Calculated properties

A freestanding 3.11-nm-thick (0001)-oriented thin film of Pt₂Al₃ intermetallic (P3̄m1, trigonal) (30 atomic layers thick, terminated on each side by Al 0.97 Å above the next Pt plane before relaxation, current in the [11̄00] direction at 300 K) was studied in PBEsol + non-self-consistent spin-orbit coupling on rescaled r2SCAN geometries (remark: not checked against measurements), where its G_ball/W equals 18.7 G₀/nm, its Sharvin conductance per unit area equals 0.467 ×10¹⁵ S/m², its ballistic conductance per unit area relative to bulk equals 0.984 and its electrical conductivity normalized to the bulk value for the same constant relaxation time equals 0.928.